Relaxed structures from a DFT study of these cases:
- Mg in place of one Mo atom in the top plane of the Mo(111) surface
- Mg in place of one Mo atom 0.7 Å below the Mo(111) surface
- Mg in place of one Mo atom 2.5 Å below the Mo(111) surface
- Mg in place of one Mo atom 5.2 Å below the Mo(111) surface

They can include metastable forms, forms that only their symmetry keeps from distorting, and reference structures, such as a clean host or a free molecule. Many lattices were held, and may come from another functional. Learned potentials proposed many of the starting structures, and made any amorphous part.

A slab (1 Mg and 35 Mo atoms), relaxed in rev-vdW-DF2 with the first 9 atoms held:
36
Lattice="7.7127 0 0 -3.8564 6.6794 0 0 0 23.5" pbc="T T F"
Mo 2.571 0 5.5
Mo -1.286 2.227 5.5
Mo 2.571 4.453 5.5
Mo 5.142 0 6.409
Mo 1.286 2.227 6.409
Mo -2.571 4.453 6.409
Mo 0 0 7.318
Mo 3.856 2.227 7.318
Mo 0 4.453 7.318
Mo 2.573 0.003 8.085
Mo 6.423 2.226 8.085
Mo 2.573 4.45 8.085
Mo 5.14 0.004 9.058
Mo 1.29 2.226 9.058
Mo 5.14 4.449 9.058
Mo 0 0 9.956
Mo 3.856 2.226 9.989
Mo 0 4.453 9.956
Mo -1.283 2.226 10.892
Mo 2.57 4.455 10.892
Mo -1.287 6.677 10.892
Mo 1.271 2.227 11.802
Mo -2.564 4.465 11.802
Mo 1.292 6.667 11.802
Mo 0 0 12.702
Mo 0 4.453 12.702
Mo 3.856 2.227 12.76
Mo 2.603 0.055 13.652
Mo 6.364 2.226 13.652
Mo 2.603 4.398 13.653
Mo 1.209 2.226 14.399
Mo -2.532 4.519 14.399
Mo 1.324 6.613 14.399
Mo 0.001 4.453 15.157
Mo -3.856 6.679 15.157
Mg 3.856 2.226 15.63

A slab (1 Mg and 35 Mo atoms), relaxed in rev-vdW-DF2 with the first 9 atoms held:
36
Lattice="7.7127 0 0 -3.8564 6.6794 0 0 0 23.5" pbc="T T F"
Mo 2.571 0 5.5
Mo -1.286 2.227 5.5
Mo 2.571 4.453 5.5
Mo 5.142 0 6.409
Mo 1.286 2.227 6.409
Mo -2.571 4.453 6.409
Mo 0 0 7.318
Mo 3.856 2.227 7.318
Mo 0 4.453 7.318
Mo 2.574 0 8.075
Mo 6.426 2.224 8.075
Mo 2.569 4.456 8.075
Mo 5.142 0 9.076
Mo 1.286 2.227 9.051
Mo -2.571 4.453 9.051
Mo 0.011 0 9.958
Mo 3.851 2.236 9.958
Mo -0.006 4.443 9.958
Mo 2.574 0 10.886
Mo 6.426 2.224 10.886
Mo 2.57 4.455 10.886
Mo 5.142 0 11.76
Mo 1.285 2.226 11.787
Mo -2.571 4.453 11.787
Mo 7.679 0 12.712
Mo 3.873 2.197 12.712
Mo 0.017 4.482 12.712
Mo 2.542 0 13.685
Mo -1.271 2.252 13.685
Mo 2.586 4.428 13.685
Mo 1.285 2.226 14.426
Mo -2.571 4.453 14.426
Mg 5.142 0.001 14.767
Mo 0.2 0 15.161
Mo 3.757 2.4 15.161
Mo -0.099 4.28 15.161

A slab (1 Mg and 35 Mo atoms), relaxed in rev-vdW-DF2 with the first 9 atoms held:
36
Lattice="7.7127 0 0 -3.8564 6.6794 0 0 0 23.5" pbc="T T F"
Mo 2.571 0 5.5
Mo -1.286 2.227 5.5
Mo 2.571 4.453 5.5
Mo 5.142 0 6.409
Mo 1.286 2.227 6.409
Mo -2.571 4.453 6.409
Mo 0 0 7.318
Mo 3.856 2.227 7.318
Mo 0 4.453 7.318
Mo 2.569 0.002 8.073
Mo 6.426 2.224 8.073
Mo 2.574 4.453 8.073
Mo 5.144 0.004 9.06
Mo 1.288 2.222 9.06
Mo 5.137 4.453 9.06
Mo 0 4.453 9.933
Mo 0 0 9.953
Mo 3.856 2.226 9.953
Mo -1.28 2.236 10.906
Mo 2.559 4.453 10.906
Mo -1.28 6.669 10.906
Mo 5.167 0.043 11.795
Mo 1.31 2.184 11.795
Mo 5.092 4.453 11.795
Mo 0 0 12.717
Mo 3.856 2.226 12.717
Mg 0 4.453 12.653
Mo 2.561 0.017 13.758
Mo 6.418 2.21 13.758
Mo 2.59 4.453 13.758
Mo 1.26 2.271 14.434
Mo -2.52 4.453 14.434
Mo 1.26 6.635 14.434
Mo 0 0 15.155
Mo 3.856 2.226 15.156
Mo 0 4.453 15.315

A slab (1 Mg and 35 Mo atoms), relaxed in rev-vdW-DF2 with the first 9 atoms held:
36
Lattice="7.7127 0 0 -3.8564 6.6794 0 0 0 23.5" pbc="T T F"
Mo 2.571 0 5.5
Mo -1.286 2.227 5.5
Mo 2.571 4.453 5.5
Mo 5.142 0 6.409
Mo 1.286 2.227 6.409
Mo -2.571 4.453 6.409
Mo 0 0 7.318
Mo 3.856 2.227 7.318
Mo 0 4.453 7.318
Mo 2.577 0.011 8.109
Mo 6.414 2.227 8.109
Mo 2.577 4.442 8.109
Mo 1.256 2.226 9.031
Mo -2.556 4.479 9.031
Mo 1.3 6.653 9.031
Mo 0 0 9.982
Mg 3.856 2.226 10.036
Mo 0 4.453 9.982
Mo -1.227 2.226 10.914
Mo 2.542 4.503 10.914
Mo -1.314 6.629 10.914
Mo 5.135 0.013 11.812
Mo 1.3 2.226 11.812
Mo 5.134 4.44 11.812
Mo 0 0 12.74
Mo 0 4.453 12.74
Mo 3.856 2.226 12.764
Mo 2.572 0.001 13.701
Mo 6.426 2.226 13.702
Mo 2.572 4.452 13.701
Mo 1.279 2.226 14.457
Mo -2.567 4.459 14.457
Mo 1.289 6.673 14.457
Mo 0 0 15.193
Mo 3.856 2.226 15.194
Mo 0 4.453 15.193
